Simulation summary

Calculations on antisite Ca on the Ag sublattice (CaAg) in Ca2AgBiS4 (space group Fmm2, no. 42) (in the growth that favours it most) with r2SCAN with HSE06 band edges yield a formation energy at the VBM for charge state +1 of -0.74 eV and a formation energy at the VBM for charge state 0 of 0.56 eV.